Calculated properties

Compound & Space group & Theory & Remark & Enthalpy of mixing ΔH$_{mix}$ with respect to pure Im-3m lead and Im-3m silver [meV atom⁻¹] \\
\hline
Ag$_3$Pb & Fm-3m, No. 225 & r²SCAN & doubtful: the cell and its end members may not have kept one structure & 63.07 \\
AgPb$_3$ & Fm-3m, No. 225 & PBE & doubtful: the cell and its end members may not have kept one structure & 108.3 \\